Crystal & Symmetry & System & Theory & Result \\
\hline
Cu2 Pd5 Pt1 & I4/mmm & - & HSE & density of states within about 0.4 eV of the Fermi level 0.867 states/eV per atom; highest zone-centre vibration of the computed cell 227.1 cm⁻¹; energy of mixing from Pt3Cu and Pd3Cu in the P4/mmm structure 4.842 meV/atom \\
In2 Lu1 Sc1 & P4/mmm & - & r²SCAN & density of states within about 0.4 eV of the Fermi level 0.730 states/eV per atom; highest zone-centre vibration of the computed cell 212.4 cm⁻¹; energy of mixing from ScIn and LuIn in the P4/mmm structure 6.355 meV/atom \\
Au1 Ni5 Sn6 & R-3 & under 4 GPa & HSE & density of states within about 0.4 eV of the Fermi level 0.350 states/eV per atom \\
C3 Hf2 Nb1 & C2/m & - & DFT-LDA & density of states within about 0.4 eV of the Fermi level 0.259 states/eV per atom \\
C6 Nb5 Zr1 & P4/mmm & - & HSE & density of states within about 0.4 eV of the Fermi level 0.290 states/eV per atom \\
Ag2 Ni1 Pd2 & P2/m & - & SOGGA & density of states within about 0.4 eV of the Fermi level 0.939 states/eV per atom; spin polarisation near the Fermi level -37.06 %; largest spin moment on one atom 0.629 μB; energy of mixing from Pd4Ni and Ag4Ni in the R-3m structure -8.302 meV/atom \\
Rh3 V1 & Pm-3m & - & r²SCAN & density of states within about 0.4 eV of the Fermi level 0.672 states/eV per atom; highest zone-centre vibration of the computed cell 286.7 cm⁻¹ \\
TiMo3Se2Te6 & P3m1 & +1% uniaxial strain along [1-100] & LAK & density of states within about 0.4 eV of the Fermi level 0.224 states/eV per atom \\
N2 Ta1 Zr1 & P-62m & - & HSE & density of states within about 0.4 eV of the Fermi level 0.427 states/eV per atom \\
ScMnAu4 & P4/mmm & - & v2-sregTM & density of states within about 0.4 eV of the Fermi level 0.360 states/eV per atom; spin polarisation near the Fermi level 2.87 %; largest spin moment on one atom 3.962 μB \\
B12SiC & R3m & - & BEEF-vdW & density of states within about 0.4 eV of the Fermi level 0.207 states/eV per atom; highest zone-centre vibration of the computed cell 1079 cm⁻¹ \\
Ba1 Ca1 La4 Mg6 & I4/mmm & - & HSE & density of states within about 0.4 eV of the Fermi level 0.791 states/eV per atom; shear modulus (Hill average) 18.22 GPa; Young's modulus (Hill average) 45.05 GPa; highest zone-centre vibration of the computed cell 199.8 cm⁻¹; energy of mixing from BaMg3La2 and CaMg3La2 in the P4/mmm structure 2.757 meV/atom; Poisson's ratio (Hill average) 0.236 \\
Mo2 Nb3 Ta1 W2 & I4mm & - & GGA-PBEsol & density of states within about 0.4 eV of the Fermi level 0.683 states/eV per atom; shear modulus (Hill average) 90.31 GPa; Young's modulus (Hill average) 241.3 GPa; highest zone-centre vibration of the computed cell 262.3 cm⁻¹; energy of mixing from Ta2WMo and Nb2WMo in the P4/mmm structure -0.802 meV/atom; Poisson's ratio (Hill average) 0.336 \\
Mg2Ge & Pnma & - & DFT-LDA & density of states within about 0.4 eV of the Fermi level 0.219 states/eV per atom \\
In6S2Se2Te5 & C2/m & on the lattice of Sb6S2Se2Te5 & OFR2 & density of states within about 0.4 eV of the Fermi level 0.279 states/eV per atom \\
C2 Nb1 Ta1 W2 & Pm & - & HSE & density of states within about 0.4 eV of the Fermi level 0.319 states/eV per atom \\